Simulation summary

With LAK on r2SCAN geometries, we obtain for an In atom (neighbours O at 2.01, 2.03, 2.05 and 2.12 Å; nearest metal In at 3.07 Å; 2.57 Å from the defect) at an O vacancy with one H 3.9 Å away (charge 0; as H on metal; the missing O was bonded to 1 In, 2 Ga and 1 Zn; the metals nearest to the vacant site are In at 2.0 Å, Zn at 2.3 Å, Zn at 2.4 Å, In at 2.6 Å and Zn at 3.5 Å) in a-InGaZnO4 (low density, 5.24 g/cc) (remark: a learned potential made the glass; it may ionize in a larger cell; this form is never the stable one in HSE06) an integrated s spin density within the atom's PAW sphere of 0.012 electrons, an on-site p spin magnetisation within the PAW radius of 0.002 electrons and a d spin density integrated over the atom's PAW sphere of 0.001 electrons.